r²SCAN gives the (11-22) surface of K3Tl(TeO3)2 (space group P-3) a surface formation energy of 0.22 J m-2.